Computed values

Formula	Symmetry	System	experiment	Theory	Remark	Result
monoclinic Ge₂Sn₃	C2/m, No. 12	neutral missing Sn atom (next to 4 Sn), Sn-rich case, periodic cell with 30 atoms	-	DFT (LDA)	doubtful: it includes the strain energy of another functional's geometry	formation energy E_f 1.58 eV
monoclinic CsAsSe₂	P2₁/c, No. 14	-	-	PBE0@PBE	-	theoretical max. energy gap near E_F 2.945 eV; theoretical energy gap between occupied and unoccupied states 2.945 eV
S-phase MgCuAl₂	-	(001)-oriented surface, slab thickness = 10.6 Å	-	DFT-PBE	-	electron work function 4.34 eV
orthorhombic TaW₃	Cmmm, No. 65	-	-	EAM (force field)	-	Voigt–Reuss–Hill shear modulus 128.2 GPa; polycrystalline Young's modulus (Hill) 333.2 GPa; Poisson's ratio (Voigt–Reuss–Hill average) 0.299; speed of sound (longitudinal, polycrystalline) 4.897 km/s; aggregate shear-wave velocity V_S 2.621 km/s; θ_D from elastic constants 343.8 K
BiSb5Se3Te6	Cm	-	-	PBE+D3(BJ)	-	a 21.83 Å; cell length b 4.198 Å; cell length c 10.92 Å; theoretical density 6.745 g/cc; ⟨d_NN⟩ 2.982 Å; cell angle beta (conventional cell) 116.4 degrees
trigonal TiS₂	P-3m1, No. 164	two-dimensional structure, 4-layer	-	DFT (LDA)	-	cleavage energy 0.42 J m⁻²
Ga4As3N	P-43m	-	-	revPBE	doubtful: it includes the strain energy of another functional's geometry	GaAs–GaN mixing energy (F-43m endmembers as reference) 201.1 meV per atom
rhombohedral TiPS₃	R-3, No. 148	two-dimensional structure, 3-layer	-	DFT-r2SCAN	doubtful	electron work function 4.13 eV
orthorhombic TiPtNiAl₃	Amm2, No. 38	-	-	EAM (force field)	doubtful: it relaxed to a cell whose proportions differ from the given one's by over 8%; without LO-TO splitting	highest phonon wavenumber at q = 0 (without LO–TO splitting) 310 1/cm
TiSnS4	C2/m	-	-	PBE+D3(BJ)	-	mean spacing of neighbouring layers 5.580 Å
trigonal InGaAlAs₃	P3m1, No. 156	neutral As antisite on the In site, 24 atoms per supercell	-	DFT-r2SCAN	-	average outward movement of the atoms coordinating the defect site 0.021 Å; max. displacement of host atoms 0.145 Å
orthorhombic Co₃IrGa₁₂	Amm2, No. 38	-	-	DFT (LDA)	doubtful: it includes the strain energy of another functional's geometry	formation enthalpy -0.33 eV/atom
Ta2O5	Pmmn	(010) surface, 6.6 Å film	-	DFT-PBEsol	doubtful: it includes the strain energy of another functional's geometry	γ_surf 0.89 J m⁻²
tetragonal Mg₂AgSn₂	I4₁/amd, No. 141	-	-	PET-OMat-S (machine-learned potential)	-	formation enthalpy -0.11 eV/atom
bulk Janus 2H-MoSSe	-	neutral Se antisite on the S site, 24 atoms per supercell	-	rev-vdW-DF2	-	average outward movement of the atoms coordinating the defect site 0.027 Å; max. displacement of host atoms 0.027 Å
trigonal Mg₂ZnO₃	P-3m1, No. 164	-	-	DFT-PBEsol	-	theoretical band gap E_g 3.08 eV
trigonal Mg₃S₂Se	P3m1, No. 156	As substitutional on S (site 2 of 2), 1 in every 8 substituted	-	LAK	-	maximum local spin moment 0.351 μB
SnGe9	R3m	neutral Ge vacancy (site 7 of 9), 30-atom cell	-	DFT-r2SCAN	-	near-Fermi-level density of states (DOS, window half-width ≈ 0.4 eV) 0.211 states/eV per atom
trigonal TiMo₂PtS₈	P3m1, No. 156	-	-	GFN1-xTB (tight binding)	doubtful: it relaxed to a cell whose proportions differ from the given one's by over 8%	near-Fermi-level density of states (DOS, window half-width ≈ 0.4 eV) 0.523 states/eV per atom
triclinic InGaAl₅As₇	P1, No. 1	neutral missing As atom (site 7 of 7), 28 atoms per supercell	-	DFT-PBE	doubtful	net magnetic moment of the simulation cell (spin only) 0.480 μB; maximum local spin moment 0.043 μB
orthorhombic SnGe	Pmm2, No. 25	(100)-oriented surface, 6.6 Å film with H-terminated surfaces	-	DFT-PBEsol	-	electron affinity χ 3.62 eV
monoclinic Ge₄Si	C2/m, No. 12	(100)-oriented surface, 11.6 Å film with H-terminated surfaces	bulk Ge0.8Si0.2 (alloy, Fd-3m): band gap 0.86 eV (single crystal)	DFT-PBE	-	theoretical band gap E_g 0.85 eV
rhombohedral LuTlPI	R3m, No. 160	two-dimensional structure, 3-layer	-	rev-vdW-DF2	doubtful	electron affinity χ 4.82 eV
IrPtSi2	P21/m	(001) surface, 6.0 Å film	-	r2SCAN+SOC	-	electron work function 4.56 eV